Calculated properties

B4PAsSb2 [Pmm2] by hybrid DFT (HSE06) -> theoretical Eg (direct) 0.942 eV
Cs2LiSb [F-43m] by hybrid DFT (HSE06) -> theoretical Eg (direct) 1.540 eV, hole effective mass (harmonic mean over directions) 0.776 m₀
MgAg2SiS4 [I-42m] by hybrid DFT (HSE06) -> theoretical Eg (direct) 2.764 eV
MgS [F-43m] by TASK -> theoretical Eg (direct) 5.958 eV